According to r²SCAN+U, CuMn2(PO4)2 [P21/c] has a D_calc of 3.88 g/cm^3 and an E_compound − E_competing phases of 26 meV atom⁻¹.
At the r²SCAN level, LiPrSb [Pnma] shows a D_calc of 5.96 g/cm^3, an E_compound − E_competing phases of 9 meV atom⁻¹ and a D(EF) of 0.14 per eV per atom.
According to r²SCAN, cesium vanadium oxide (Cs₂V₄O₉) [I-42d, tetragonal] has a D_calc of 4.08 g/cm^3, an E_compound − E_competing phases of -15 meV atom⁻¹ and an atomization energy per atom of 5.65 eV per atom.
According to r²SCAN, Cu₂CdSiTe₂Se₂ [C2, monoclinic] has a D_calc of 5.64 g/cm^3, an E_compound − E_competing phases of 26 meV atom⁻¹ and an atomization energy per atom of 3.23 eV per atom.
According to r²SCAN, silicon dicarbodiimide [Pn-3m, cubic] has a D_calc of 1.23 g/cm^3, an E_compound − E_competing phases of 222 meV atom⁻¹ and an atomization energy per atom of 5.79 eV per atom.
At the r²SCAN level, FeCo₃ intermetallic [Pm-3m, cubic] shows a D_calc of 8.73 g/cm^3, an E_compound − E_competing phases of 97 meV atom⁻¹, an atomization energy per atom of 4.72 eV per atom and a D(EF) of 0.54 per eV per atom.
At the r²SCAN level, Ag₂Ga₂TeS₃ [C2, monoclinic] shows a D_calc of 5.10 g/cm^3, an E_compound − E_competing phases of 25 meV atom⁻¹ and an atomization energy per atom of 3.34 eV per atom.
According to r²SCAN, radium palladium phosphide (RaPd₃P₂) [C2/m, monoclinic] has a D_calc of 8.77 g/cm^3, an E_compound − E_competing phases of 82 meV atom⁻¹, an atomization energy per atom of 4.11 eV per atom and a D(EF) of 0.41 per eV per atom.
At the r²SCAN level, lithium yttrium thallium oxide (LiY₂TlO) [P4/mmm, tetragonal] shows a D_calc of 6.93 g/cm^3, an E_compound − E_competing phases of -18 meV atom⁻¹, an atomization energy per atom of 4.51 eV per atom and a D(EF) of 0.20 per eV per atom.
At the vdW-DF-cx level, Cu2Te3 [C2/m] shows a D_calc of 7.51 g/cm^3, an E_compound − E_competing phases of 31 meV atom⁻¹ and a D(EF) of 0.42 per eV per atom.
At the r²SCAN level, manganese vanadium telluride (MnVTe₃) [P2₁/m, monoclinic] shows a D_calc of 6.27 g/cm^3, an E_compound − E_competing phases of 52 meV atom⁻¹, an atomization energy per atom of 3.46 eV per atom and a D(EF) of 0.38 per eV per atom.
According to r²SCAN, rock salt strontium selenide [Fm-3m, cubic] has a D_calc of 4.48 g/cm^3, an E_compound − E_competing phases of -511 meV atom⁻¹ and an atomization energy per atom of 4.54 eV per atom. When it is measured, the density is 4.54 g/cm³ and the cohesive energy is 776 kJ/mol (heats of formation).
According to r²SCAN+U, post-spinel NaMn₂O₄ has a D_calc of 4.61 g/cm^3 and an E_compound − E_competing phases of -19 meV atom⁻¹.
At the r²SCAN level, sodium aluminum molybdate [C2/c, monoclinic] shows a D_calc of 3.66 g/cm^3, an E_compound − E_competing phases of -2 meV atom⁻¹ and an atomization energy per atom of 5.63 eV per atom. Experiment gives it a density of 3.638 g/cm³ (monoclinic, theoretical density from crystal structure).
According to r²SCAN, lithium lanthanum sulfide (Li₃LaS₃) [R-3, rhombohedral] has a D_calc of 2.85 g/cm^3, an E_compound − E_competing phases of 41 meV atom⁻¹ and an atomization energy per atom of 4.34 eV per atom.
According to r²SCAN+U, Pr2NiRhO6 [P21/c] has a D_calc of 7.37 g/cm^3 and an E_compound − E_competing phases of -25 meV atom⁻¹.
At the r²SCAN+rVV10 level, CaSnSe2 [I41/amd] shows a D_calc of 4.95 g/cm^3 and an atomization energy per atom of 4.14 eV per atom.
According to r²SCAN, ilmenite-type magnesium metastannate has a D_calc of 5.62 g/cm^3, an E_compound − E_competing phases of 9 meV atom⁻¹ and an atomization energy per atom of 5.01 eV per atom.
According to r²SCAN+U+rVV10, calcium vanadium oxide (CaV₂O₅) [Pmmn, orthorhombic] has a D_calc of 3.76 g/cm^3 and an E_compound − E_competing phases of -10 meV atom⁻¹.
According to r²SCAN, Co₄GeO₈ [F-43m, cubic] (no spin) has a D_calc of 5.75 g/cm^3 and an atomization energy per atom of 4.87 eV per atom.
At the r²SCAN level, Ca₃Mg₂Ni₁₃ intermetallic [R-3m, rhombohedral] shows a D_calc of 6.25 g/cm^3, an E_compound − E_competing phases of 19 meV atom⁻¹, an atomization energy per atom of 4.01 eV per atom and a D(EF) of 0.71 per eV per atom.
According to r²SCAN+rVV10, delafossite silver indium oxide [R-3m, rhombohedral] has a D_calc of 7.26 g/cm^3, an E_compound − E_competing phases of -22 meV atom⁻¹ and an atomization energy per atom of 4.15 eV per atom.
According to r²SCAN, strontium iron germanide (SrFe₂Ge₂) [C2/m, monoclinic] has a D_calc of 6.13 g/cm^3, an atomization energy per atom of 4.04 eV per atom and a D(EF) of 0.381 per eV per atom.
At the r²SCAN level, Li₄ZrNbTe₂O₁₂ [P1, triclinic] shows a D_calc of 5.11 g/cm^3, an E_compound − E_competing phases of 61 meV atom⁻¹, an atomization energy per atom of 5.02 eV per atom and a D(EF) of 0.12 per eV per atom.
According to r²SCAN, Zn₄MnTe₄Se [I-4, tetragonal] has a D_calc of 5.39 g/cm^3, an E_compound − E_competing phases of 34 meV atom⁻¹ and an atomization energy per atom of 2.68 eV per atom.
According to r²SCAN, Mg₁₄InBi intermetallic [P-6m2, hexagonal] has a D_calc of 3.01 g/cm^3, an E_compound − E_competing phases of 39 meV atom⁻¹, an atomization energy per atom of 1.83 eV per atom and a D(EF) of 0.35 per eV per atom.
At the r²SCAN+U level, neodymium vanadium oxide (NdVO₃) [P2₁/m, monoclinic] shows a D_calc of 6.79 g/cm^3 and an E_compound − E_competing phases of -106 meV atom⁻¹. In experiments on NdVO3 (perovskite, Pnma), the density is 6.868 g/cm³ (from unit-cell volume).
According to r²SCAN, MgZn2P2 [P-4m2] has a D_calc of 3.70 g/cm^3, an E_compound − E_competing phases of 64 meV atom⁻¹ and an atomization energy per atom of 2.71 eV per atom.
According to r²SCAN+rVV10, YSb3S6 [P21/m] has a D_calc of 4.40 g/cm^3, an E_compound − E_competing phases of 4 meV atom⁻¹ and an atomization energy per atom of 3.96 eV per atom.
At the r²SCAN level, FePd₁₅Sn₄ intermetallic [P4/mmm, tetragonal] shows a D_calc of 11.25 g/cm^3, an E_compound − E_competing phases of 11 meV atom⁻¹, an atomization energy per atom of 4.38 eV per atom and a D(EF) of 0.39 per eV per atom.
According to r²SCAN, Zr₅Ir₃ intermetallic [P6₃/mcm, hexagonal] has a D_calc of 11.10 g/cm^3, an E_compound − E_competing phases of 10 meV atom⁻¹, an atomization energy per atom of 7.04 eV per atom and a D(EF) of 0.83 per eV per atom.
According to r²SCAN, Sc₃Au₄Zn₂ intermetallic [Amm2, orthorhombic] has a D_calc of 10.58 g/cm^3, an E_compound − E_competing phases of 30 meV atom⁻¹, an atomization energy per atom of 3.90 eV per atom and a D(EF) of 0.69 per eV per atom.